First-principles data

Y2AsTe (#160) by GGA-PBEsol => ρ(300 K) 35.5 μΩ-cm